Calculated properties

At the CCSD(T)//ωB97X-D3(BJ) level, the gas-phase ion-pair formation e⁻ + Ga(acac) → Ga⁺ + acac⁻ + e⁻ (acac: acetylacetonato) (remark: not checked against measurements) shows a thermochemical threshold at 0 K of 7.55 eV. According to r2SCAN-D4//ωB97X-D3(BJ), electron-attachment-induced dissociation of gaseous FeBr into Fe⁻ and a neutral bromine atom (remark: not checked against measurements; includes a large, rough spin-orbit shift; a ground state's spin is unsure) has a thermochemical threshold at 0 K of 2.85 eV. At the r2SCAN-D4//ωB97X-D3(BJ) level, dissociative electron attachment to gas-phase MoO2(OH) forming OH⁻ and MoO2 (remark: not checked against measurements) shows a thermochemical threshold at 0 K of 3.25 eV. According to RPBE//rev-vdW-DF2, an adlayer of cymene on Ru(0001) (1.59 nm² cell, cymene: p-cymene) (remark: not checked against measurements; a forced packing, past saturation) has a mean energy of adsorption per adsorbed species at 2.5 nm⁻² (more negative = stronger binding, zero = unbound) of 1.55 eV.